Calculated properties

formula	space group	theory	result
(NH4)2Cu2P6O18·8H2O	P-1	r2SCAN+U+rVV10	enthalpy of formation -1.47 eV atom⁻¹
Pt6Ga8Si	R-3	DFT (r2SCAN)	DOS at EF with SOC 0.19 per eV per atom
Cu5Al	Cmmm	DFT (r2SCAN)	hyperbolic window width 0.00 eV; mean ε2 over 800–2500 nm (interband only, no Drude term) 23
SrAg5Zn7	Imm2	DFT (r2SCAN)	real relative permittivity (n² − k²) at 633 nm -19; imaginary part of the relative permittivity at 633 nm 9.3
Y2RuIn8	P4/mmm	DFT (r2SCAN)	colour parameter L* 84; a* coordinate in CIELAB color space 0.00; CIELAB b* (+ yellow, − blue) 1; chroma C* 1
Pu2Br3F2	C2/m	r2SCAN+U	VBM offset between the two spin channels 3.35 eV; energy separation between the spin-up and spin-down conduction band minima 1.63 eV
Ti3Cu4In2	P-3m1	DFT (r2SCAN)	magnetic moment 0.20 μB per atom
BaAgAuSb2	I-4m2	r2SCAN+rVV10	Ba 5d projected DOS at the Fermi level (states/eV per Ba atom) 0.26; Ag 4d projected DOS at the Fermi level (states/eV per Ag atom) 0.038; Au 5d projected DOS at the Fermi level (states/eV per Au atom) 0.064; Sb 5s projected DOS at the Fermi level (states/eV per Sb atom) 0.038; Sb 5p projected DOS at the Fermi level (states/eV per Sb atom) 0.26